Computed values

Q: What does LDA give for the point defect C_{N} (site 3 of 3) in ordered Hf₀.₈Ti₀.₂N (R3̄m) (6.67% C-doped)?
A: The DOS within ~0.4 eV of EF is 0.321 states/eV per atom.

Task: estimate the GGA-PBEsol result for Al₃Co (Pm3̄m).
Answer: DOS within ~0.4 eV of EF 0.407 states/eV per atom

Q: What does GGA-PBEsol give for Cu₂SrSb₂ (P4/nmm)?
A: The DOS within ~0.4 eV of EF is 0.288 states/eV per atom.

Q: What does vdW-DF-C09 give for the point defect Ga_{Al} in AlIn₂P₃ (P3̄m1) (substituted fraction x = 1/4)?
A: The DOS within ~0.4 eV of EF is 0.420 states/eV per atom.